Calculated properties

At the LAK on r2SCAN geometries level, a Zn atom (bonded to 4 O; 2.87 Å from the defect) at interstitial H (charge +1; as a hydroxyl; nearest metals Ga at 2.4 Å, In at 2.6 Å, Ga at 2.7 Å, Zn at 2.9 Å and Ga at 3.2 Å) in amorphous phase of In-Ga-Zn-O with 1:3:2 cation stoichiometry (remark: such values missed their lab check; a learned potential made the glass) shows a ⁶⁷Zn C_Q of 14.0 MHz. According to r²SCAN, nitrogen on the oxygen site with added fluorine near the interface of a-SiO2 on a-InGaZnO4 (a-InGaZnO4 side of interface 1, d = 3.0 Å) (remark: one site in one model; one charge is only metastable; includes a wider rearrangement of the stack; an unsure charge correction; its depth differs with its charge; the same calculation in HSE06 missed its lab check) has a (+5/+4) charge transition level above the VBM of amorphous InGaZnO4 of -2.24 eV and a (+4/+3) charge transition level above the VBM of amorphous InGaZnO4 of 3.05 eV.